bare Pt(111) versus amorphous SiO2 with 4.1 OH per nm², initial uptake of MoCl5 after the inhibitor 3-hexyne (100 Pa; a layer with a one-molecule gap in each cell wherever it stays), precursor at 10 Pa by transition-state theory on optB88-vdW//r²SCAN+rVV10 (no better than guessing on published processes) (remark: r2SCAN+rVV10 missed its lab check on sticking probabilities; first steps on ideal surfaces, not a film's selectivity; one patch of a glass that a learned potential made; the limits are for a further step that takes 1 s or no time; the slab has a lower form; this approach missed its lab check on selectivity; uptake on Pt(111) is rough; uptake on SiO2 may be too low) => lower limit of log10 of the uptake rate on Pt(111) over that on SiO2 (250 °C) -5.8, lower limit of log10 of the uptake rate on Pt(111) over that on SiO2 (400 °C) -8.1, lower limit of log10 of the uptake rate on Pt(111) over that on SiO2 (550 °C) -9.1, upper limit of log10 of the uptake rate on Pt(111) over that on SiO2 (250 °C) 0.0, upper limit of log10 of the uptake rate on Pt(111) over that on SiO2 (400 °C) 0.4, upper limit of log10 of the uptake rate on Pt(111) over that on SiO2 (550 °C) 0.9